Simulation summary

DFT-PBE predicts that Pd4 Sc5 Si6 (Immm) has a magnetic moment per atom of 0.00 μB per atom. r2SCAN+U predicts that Fe3 Li5 O8 (P2/m) (remark: the magnetic order is undecided) has a magnetic moment per atom of 0.81 μB per atom. r2SCAN+U+rVV10 gives Cl3 K1 Ni1 (P63/mmc) a magnetic moment per atom of 0.00 μB per atom. r2SCAN+rVV10 predicts that Br4 Cu3 Rb1 (P2) has a magnetic moment per atom of 0.00 μB per atom. DFT-r2SCAN gives Ce1 Lu2 O6 W1 (R3) a magnetic moment per atom of 0.00 μB per atom. r2SCAN+U predicts that Fe3 O5 (P-1) has a magnetic moment per atom of 0.12 μB per atom. DFT-PBE predicts that B10 S2 Zr7 (P-6m2) has a magnetic moment per atom of 0.00 μB per atom. DFT-PBE predicts that As1 C1 V3 (Cmcm) has a magnetic moment per atom of 0.00 μB per atom. r2SCAN+rVV10 gives C1 F2 Th2 (P-3m1) a magnetic moment per atom of 0.00 μB per atom. r2SCAN+rVV10 predicts that Al2 Mg1 S4 (Pmn21) has a magnetic moment per atom of 0.00 μB per atom. r2SCAN+rVV10 gives Cs2 I6 Mo1 (Amm2) a magnetic moment per atom of 0.00 μB per atom. DFT-PBE gives Au3 Ho1 (Pmma) (remark: 4f moments left out) a magnetic moment per atom of 0.00 μB per atom. DFT-PBE predicts that Ag1 Li2 Mg1 (Fm-3m) has a magnetic moment per atom of 0.00 μB per atom. r2SCAN+rVV10 predicts that N6 O1 P4 (C2) has a magnetic moment per atom of 0.00 μB per atom. DFT-r2SCAN predicts that Ba1 Ge2 Mg2 Rh4 (P4/mmm) has a magnetic moment per atom of 0.00 μB per atom. DFT-PBEsol gives F6 V1 Zr1 (Fm-3m) a magnetic moment per atom of 0.00 μB per atom. DFT-HSE06 gives As2 Sn2 Sr1 (R-3m) a magnetic moment per atom of 0.00 μB per atom. DFT-PBE predicts that C2 Li1 Mg1 Ni6 (Fm-3m) has a magnetic moment per atom of 0.17 μB per atom. DFT-r2SCAN gives Co2 Ga1 Nb2 Sb1 (I-42d) a magnetic moment per atom of 0.00 μB per atom. r2SCAN+D4 predicts that Sb2 Te3 (P21/m) has a magnetic moment per atom of 0.00 μB per atom. DFT-r2SCAN gives F6 Mo1 W1 (P21/c) a magnetic moment per atom of 0.00 μB per atom. r2SCAN+rVV10 predicts that Te1 Tl1 (R3m) has a magnetic moment per atom of 0.00 μB per atom. r2SCAN+rVV10 predicts that F3 K1 (R-3m) has a magnetic moment per atom of 0.00 μB per atom. r2SCAN+rVV10 predicts that Cr2 Cs3 F6 H3 (Cm) has a magnetic moment per atom of 0.00 μB per atom.